compound; space group; case; method; remark; result; lab value
nickel silicide (Ni31Si12); P321, No. 150; Va(Ni)^{0} (site 8 of 8), 43-atom cell, Si-rich; DFT (PBEsol); -; energy of formation 0.3 eV; -
indium gallium aluminum phosphide (InGa4Al3P8); P-42m, No. 111; Ge(P) (next to 1 Al, 2 Ga and 1 In), 1 in 16; r2SCAN+D3(BJ)-ATM; doubtful; substitution energy E_sub 1.9 eV; -
Hf6CN5; R-3, No. 148; Va(N)^{0} (site 1 of 3), 48-atom cell; HSE06 hybrid DFT; -; mean density of states in a window of roughly ±0.4 eV centred on EF 0.173 states/eV per atom; -
dimagnesium silicide; P4/nmm, No. 129; (100) surface plane, 8.3 Å film; mBEEF; -; calculated band gap 0.0 eV; bulk Mg2Si (antifluorite, Fm-3m): band gap 0.78 eV (indirect, extrapolated to 0 K, electrical measurements)
Tl2Se5; -; (010) film, about 12 Å thick; SOGGA; -; EA 4.5 eV; -
barium calcium molybdenum oxide (Ba2CaMoO6); C2/m, No. 12; Va(O)^{0} (5-fold site), 30-atom cell; r2SCAN meta-GGA; -; largest on-site spin moment 0.502 μB; -
orthorhombic beryllium silicon nitride; -; Cr(Si), 1 in 8; SOGGA; -; "net spin magnetic moment per cell 1.999 μB; largest on-site spin moment 1.835 μB"; -
SnGeSe4; P21/m; sheet, 1 layer; HSE06+D3; -; calculated direct band gap 1.091 eV; -
intermetallic YAuCuIn; -; thin film exposing the (110) face, about 10 Å thick; DFT-LDA; doubtful; mean density of states in a window of roughly ±0.2 eV centred on EF 0.533 states/eV per atom; -
AgSn4Se5; I4/m; (110) surface, 6.5 Å film; r2SCAN+SOC; -; mean density of states in a window of roughly ±0.2 eV centred on EF 0.372 states/eV per atom; -
BiZn4Sr4As3F4; I4mm, No. 107; -; SevenNet-0 (machine-learned potential); -; "polycrystalline transverse sound velocity 1.758 km s⁻¹; elastic Debye temperature θD 213.9 K"; -
intermetallic BaSrPt; P3m1, No. 156; -; DFT (PBEsol); without LO-TO splitting; highest-frequency Γ mode without LO–TO splitting 121 1/cm; -
lithium manganese(II) phosphate; Cmcm, No. 63; Va(O)^{0} (3-fold site), 28-atom cell, from the pure elements; vdW-DF2; "not the ground state; doubtful: it includes the strain energy of another functional's geometry"; energy of formation 4.2 eV; -
Tl2MgSiSe4; I-42m, No. 121; (100) surface plane, 4.0 Å film; r2SCAN meta-GGA; -; surface energy per unit area 0.2 J/m2; -
intermetallic TiMo8; I4/mmm, No. 139; -; EAM (force field); without LO-TO splitting; highest-frequency Γ mode without LO–TO splitting 280 1/cm; -
intermetallic TaNi3; R-3m, No. 166; -; r2SCAN meta-GGA; -; mean density of states in a window of roughly ±0.4 eV centred on EF 0.600 states/eV per atom; -
intermetallic V5Mo3; P4/mmm, No. 123; -; r2SCAN meta-GGA; -; mean density of states in a window of roughly ±0.4 eV centred on EF 1.082 states/eV per atom; -
X1-lanthanum monosilicate; -; Bi(Si), 1 in 4; DFT (PBEsol); -; "net spin magnetic moment per cell 1 μB; largest on-site spin moment 0.361 μB"; -
yttrium tantalum nitride (YTaN2); P63/mmc, No. 194; Gd(Y), 1 in 8; DFT (PBEsol); -; "mean density of states in a window of roughly ±0.4 eV centred on EF 0.061 states/eV per atom; near-EF spin polarization -1.29 %; net spin magnetic moment per cell 7.012 μB; largest on-site spin moment 6.794 μB"; -
intermetallic Ca2PdCuAl4; Amm2, No. 38; (010) surface plane, 10.4 Å film; DFT (PBEsol); -; mean density of states in a window of roughly ±0.2 eV centred on EF 0.521 states/eV per atom; -
potassium tin bromide (K2SnBr4); C2/m, No. 12; (100) surface plane, 6.2 Å film; DFT (PBEsol); -; EA 2.3 eV; -
intermetallic TaCo; P21/m, No. 11; -; DFT-LDA; -; mean density of states in a window of roughly ±0.4 eV centred on EF 0.715 states/eV per atom; -
intermetallic CrRh3; P-6m2, No. 187; Ni(Rh) (next to 3 Cr and 9 Rh), 1 in 27; HSE06 hybrid DFT; -; substitution energy E_sub 0.7 eV; -
CdPb2Se2Te; Immm, No. 71; Va(Te)^{0}, 30-atom cell; DFT (PBEsol); -; mean density of states in a window of roughly ±0.4 eV centred on EF 0.149 states/eV per atom; -